Calculated properties

Task: estimate the PET-MAD-S 1.6 (machine-learned potential) result for Zn<sub>4</sub>Pd<sub>2</sub>Ta<sub>5</sub>Zr [No. 139] (remark: doubtful: the cell and its end members may not have kept one structure).
Answer: enthalpy of mixing ΔH<sub>mix</sub> from the P4/mmm end members Zr<sub>3</sub>PdZn<sub>2</sub> and Ta<sub>3</sub>PdZn<sub>2</sub> 7.222 meV per atom